* rhombohedral Sb (R-3m), neutral Sb vacancy, 32-atom cell: DFT (PBE) average DOS within approximately ±0.4 eV of the Fermi level 0.318 states/eV per atom